{"compound": "near-interface regular Si-Si bond in SiO2 on Si(001)", "system": "0.2 Å into the amorphous SiO2 from interface 2, total charge 0, reaction: Si-Si + H2 → Si-H + H-Si", "method": "HSE06", "remark": "one path at one site in one model; not checked against measurements", "energy of reaction (final minus initial state) [eV]": 0.28}
{"compound": "silicon dangling bond back-bonded to three nitrogen atoms near the interface of Si3N4 on polar Al0.25Ga0.75N faces", "system": "1.0 Å into the amorphous Si3N4 from interface 2, the N face, (000-1), of Al0.25Ga0.75N against Si3N4, total charge 0, reaction: Si-H → bare Si + H on a nearby anion", "method": "HISS", "remark": "one path at one site in one model; not checked against measurements", "energy of reaction (final minus initial state) [eV]": 1.75}